DFT results

With PBE, we obtain for the (100) face of LaAgOS in P4/nmm (4.1 Å film) an ionization energy of 4.78 eV.
Calculations on FeNi2B3 in C2/m with PBE yield a calculated E_gap of 0.00 eV.
As measured, Al2O3 (R-3c) has a mean surface energy of 1 J/m² (from equilibrium with liquid nickel, sessile drop). Calculations on the (0001) face of corundum (Al2O3) (4.4 Å film) with rigid-ion Morse (force field) yield a surface energy γ of 2.81 J m-2.
Calculations on Sn4As3P in Pm-3m with PBE yield a formation energy of -0.04 eV atom⁻¹.